crystal	space group	system	method	result
HfTiN	P3m1, #156	-	DFT (PBEsol)	density of electronic states g(E) within roughly 0.2 eV on either side of the Fermi level 0.989 states/eV per atom; average band velocity magnitude at E<sub>F</sub> 2.362 10⁵ m/s; elastic constant C<sub>11</sub> 347.9 GPa; elastic constant C<sub>12</sub> 58.59 GPa; elastic constant C<sub>13</sub> 101.5 GPa; elastic constant C<sub>33</sub> 352.4 GPa
Zr<sub>2</sub>RuSi<sub>2</sub>	Immm, #71	-	DFT (PBEsol)	density of electronic states g(E) within roughly 0.2 eV on either side of the Fermi level 0.568 states/eV per atom; shear modulus (VRH average) 101.2 GPa; E<sub>Hill</sub> 255.8 GPa; ν<sub>H</sub> 0.264; isotropic aggregate V<sub>P</sub> 6.772 km s⁻¹; aggregate shear-wave velocity V<sub>S</sub> 3.836 km s⁻¹
RhAg	P-3m1	on the lattice of RhPd	vdW-DF3-opt1	density of electronic states g(E) within roughly 0.2 eV on either side of the Fermi level 1.065 states/eV per atom; average band velocity magnitude at E<sub>F</sub> 3.473 10⁵ m/s
NbAl<sub>2</sub>	P6/mmm, #191	-	r2SCAN meta-GGA	density of electronic states g(E) within roughly 0.2 eV on either side of the Fermi level 0.603 states/eV per atom; average band velocity magnitude at E<sub>F</sub> 4.150 10⁵ m/s
Sr5Ga	P4/mmm	on the lattice of Ca5Ga	r2SCAN+D3(BJ)	density of electronic states g(E) within roughly 0.2 eV on either side of the Fermi level 0.920 states/eV per atom
TaRh<sub>2</sub>In	Fm-3m, #225	-	OFR2	density of electronic states g(E) within roughly 0.2 eV on either side of the Fermi level 1.046 states/eV per atom; average band velocity magnitude at E<sub>F</sub> 2.401 10⁵ m/s
BaSi<sub>2</sub>	P6/mmm, #191	+1% strain along [11-20], no Poisson relaxation	HSE06 hybrid DFT	density of electronic states g(E) within roughly 0.2 eV on either side of the Fermi level 0.516 states/eV per atom; average band velocity magnitude at E<sub>F</sub> 6.813 10⁵ m/s; E<sub>strain</sub> 0.398 meV per atom; applied uniaxial stress (σ > 0 for tension) 0.585 GPa
TiAl3-type TaPt<sub>3</sub>	-	-	WC	density of electronic states g(E) within roughly 0.2 eV on either side of the Fermi level 0.395 states/eV per atom; average band velocity magnitude at E<sub>F</sub> 5.233 10⁵ m/s
ordered Ba<sub>0.5</sub>Ca<sub>0.5</sub>ZnGe	P-3m1, #164	cell parameters taken from BaCaZn<sub>2</sub>Sn<sub>2</sub>	r2SCAN+SOC	density of electronic states g(E) within roughly 0.2 eV on either side of the Fermi level 0.069 states/eV per atom
Zr<sub>2</sub>In<sub>2</sub>N	R-3m, #166	-	r2SCAN+D3(BJ)-ATM	density of electronic states g(E) within roughly 0.2 eV on either side of the Fermi level 0.432 states/eV per atom
TiGeSi	Imm2, #44	-	WC	density of electronic states g(E) within roughly 0.2 eV on either side of the Fermi level 0.519 states/eV per atom; average band velocity magnitude at E<sub>F</sub> 5.681 10⁵ m/s
HfCuAg	I4mm, #107	-	r2SCAN meta-GGA	density of electronic states g(E) within roughly 0.2 eV on either side of the Fermi level 0.548 states/eV per atom; average band velocity magnitude at E<sub>F</sub> 2.730 10⁵ m/s; direction-averaged ω<sub>p</sub> 3.086 eV; Drude plasma frequency for light polarized in the basal plane 3.344 eV; intraband plasma energy for polarisation parallel to the c axis 2.490 eV; (ρλ)_avg over directions 19.55 10⁻¹⁶ Ω m²